We ran DFT-r2SCAN on Cu7Ag (Pmmm) and found that its energy of formation is 0.1 eV/atom. When RbInTe2 (I4/mcm) is calculated with r2SCAN+rVV10, the computed band gap is 1.4 eV.